When orthorhombic Ti2NbGe6 [C222, orthorhombic] (-2% biaxial strain parallel to (010)) is calculated with PBEsol, the density of electronic states g(E) within roughly 0.2 eV on either side of the Fermi level is 0.334 states/eV per atom.
We ran r2SCAN on monoclinic SnSSe [C2, monoclinic] and found that its theoretical Eg (direct) is 0.868 eV.
When hexagonal YAlO3 [P6_3/mmc, hexagonal] is calculated with PBE, the D_calc is 4.538 g/cm³, the mean nearest-neighbour (NN) spacing is 1.951 Å, the a is 3.473 Å, the unit-cell edge length c is 11.48 Å and the shortest interatomic distance involving Al is 1.830 Å. Measurements on it find a = 3.68, c = 10.52 Å ((1,0)-type). Measurements on YAlO3 (orthorhombic perovskite, Pnma) find a density of 5.35 g/cm³.
When rhombohedral Fe2Co4CdSi [R-3m, rhombohedral] is calculated with PBE (remark: doubtful: it includes the strain energy of another functional's geometry), the ΔHf is -0.06 eV atom⁻¹.
When orthorhombic LiPTeO6 [Imma, orthorhombic] is calculated with r2SCAN, the average electron effective mass is 0.51 m_0.
We ran HSE06@PBE on rhombohedral InGaO3 [R3c, rhombohedral] and found that its theoretical Eg (direct) is 3.608 eV. When InGaO3 (β-Ga2O3 type, C2/m) is measured, the band gap is 3.3 eV (approximate).
When Ca3Ag3As2P [P3] is calculated with PET-OMat-S+D3(BJ) (machine-learned potential), the Voigt–Reuss–Hill shear modulus is 43.74 GPa, the Young's modulus (Voigt–Reuss–Hill average) is 108.7 GPa, the highest phonon frequency at q = 0 for the cell used in the calculation is 258.9 cm⁻¹ and the ΔE relative to the P-62m configuration is -2.088 meV/atom.
We ran r2SCAN+D4 on monoclinic Al4SbN3 [Cm, monoclinic] and found that its mean atomic volume is 14.7 Å3/atom.
We ran r2SCAN on LaFe4Sb12 [Im-3] and found that its largest on-site spin moment is 0.551 Bohr magnetons.
When tetragonal Ba2ZrTiO6 [P4mm, tetragonal] is calculated with rigid-ion Morse (force field), the relative energy E_rel (reference: P4/mmm structure) is 0.00 meV/atom.
When HgFe2S4 [Fd-3m] is calculated with PBEsol, the net spin moment is 0.29 μ_B/atom.
We ran LDA on monoclinic Bi2Sb2STe5 [C2/m, monoclinic] (remark: doubtful: it includes the strain energy of another functional's geometry) and found that its ΔHf is -0.18 eV atom⁻¹.
We ran AM05 on hexagonal AuCu3 [P-6m2, hexagonal] and found that its ΔHf is 0.07 eV atom⁻¹. When AuCu3 (L12, Pm-3m) is measured, the formation enthalpy is -26.8 kJ/mol.
We ran r2SCAN+D3(BJ) on orthorhombic NbZr3Se8 [Pmm2, orthorhombic] and found that its ΔHf is -1.27 eV atom⁻¹.
We ran vdW-DF2 on orthorhombic MnCoPtNi [Pmmm, orthorhombic] and found that its wavenumber of the lowest-lying optical phonon at the Brillouin zone centre (negative if imaginary) is 97.11 cm⁻¹.
We ran r2SCAN on orthorhombic HfZr2TiO8 [C222, orthorhombic] and found that its theoretical VBM–CBM gap is 3.45 eV.
We ran AM05 on Bi2RuFeO6 [R3] and found that its net spin moment is 0.39 μ_B/atom.
We ran PBE on tetragonal Ta3NbS10 [P4mm, tetragonal] (under 1 GPa pressure) and found that its mean atomic volume is 33.8 Å3/atom.
When Ta2Mo2S5Se3 [Pm] (+0.5% biaxial strain in the (001) plane) is calculated with PBE, the theoretical VBM–CBM gap is 0.00 eV.
When orthorhombic Ge3Si11 [Imm2, orthorhombic] is calculated with r2SCAN, the hole conductivity effective mass (directional harmonic mean) is 0.198 m_0.
When SnGeSSe [Pm] is calculated with r2SCAN+rVV10, the minimum distance from S to its nearest neighbors is 2.434 Å and the d_max from S to its first coordination shell is 2.632 Å.
When La-123 (Ba2LaCu3O7) (-1.6% biaxial strain parallel to (001)) is calculated with PBEsol, the a is 3.795 Å, the lattice parameter b is 3.845 Å, the unit-cell edge length c is 11.79 Å, the D_calc is 6.915 g/cm³, the mean nearest-neighbour (NN) spacing is 2.074 Å and the minimum distance from O to its nearest neighbors is 1.859 Å. In the lab, Ba2LaCu3O7 (La-123 structure, Pmmm) shows a = 3.923, c = 11.782 Å (X-ray diffraction, on the paper's own axes).
When orthorhombic HfMoTe4 [Pmn2_1, orthorhombic] is calculated with LDA (VWN), the theoretical VBM–CBM gap is 0.00 eV.
We ran PBE on tetragonal La2Pd2Cd [P4/mbm, tetragonal] and found that its mean atomic volume is 25.1 Å3/atom.
When rhombohedral InSbSe3 [R3m, rhombohedral] (+0.75% biaxial strain parallel to (0001)) is calculated with LDA, the hole conductivity effective mass (directional harmonic mean) is 0.281 m_0, the strain energy is 0.802 meV/atom and the average in-plane normal stress (+ tensile, − compressive) is 0.711 GPa.
We ran LDA on As2SeTe2 [C2/m] and found that its mean atomic volume is 25.4 Å3/atom.
When HfPtSe4 [P2/m] (+1% biaxial strain in the (100) plane) is calculated with PBE+D3(BJ), the d_max from Hf to its first coordination shell is 2.677 Å and the strain component in the direction normal to (100) is -0.929 %.
When trigonal K3Cl2Br [P-3m1, trigonal] is calculated with PBE, the wavenumber of the lowest-lying optical phonon at the Brillouin zone centre (negative if imaginary) is 76.24 cm⁻¹, the mean electronic dielectric constant ε∞ is 2.632, the isotropically averaged refractive index n(λ → ∞) is 1.622 and the birefringence Δn (ne − no) is 0.000.
We ran PBE on monoclinic In2GeSiO7 [Cm, monoclinic] and found that its static dielectric constant κ is 11.0.
When orthorhombic Sr2OBr2 [Cmmm, orthorhombic] (same cell size and shape as Sr2OCl2) is calculated with PBE, the hole conductivity effective mass (directional harmonic mean) is 1.348 m_0.
When orthorhombic Na2MnCl4 [Pbam, orthorhombic] is calculated with r2SCAN, the net spin moment is 0.71 μ_B/atom.
When tetragonal Pb2SnTiO6 [P4mm, tetragonal] is calculated with r2SCAN (remark: doubtful: it includes the strain energy of another functional's geometry), the relative energy E_rel (reference: P21/c structure) is -16.63 meV/atom.